First-principles data

r2SCAN+rVV10 gives the reaction MoO2Cl2 → MoO2Cl* + Cl* at a full inhibitor layer of ethanol (bound by EtOH → C2H5O* + ½ H2; 4.7 per nm²) on clean Cu(111) (supercell area of 1.48 nm²) a partial charge of the reacting Cu atom at the transition state from Bader analysis of 0.10 e, a partial charge of the reacting Mo atom at the transition state from Bader analysis of 2.22 e and a partial charge of the reacting Cl atom at the transition state from Bader analysis of -0.58 e.